PET-OMat-S (machine-learned potential) predicts that KFeO3 (Pm-3m, no. 221) has a polycrystalline P-wave velocity of 6.568 km s⁻¹, a speed of sound (shear waves, polycrystal) of 3.897 km s⁻¹ and a θD from elastic constants of 558.6 K. DFT (PBEsol) gives CsCrS2O8 (P-3, no. 147) a polycrystalline P-wave velocity of 4.262 km s⁻¹, a speed of sound (shear waves, polycrystal) of 2.643 km s⁻¹ and a θD from elastic constants of 353.3 K.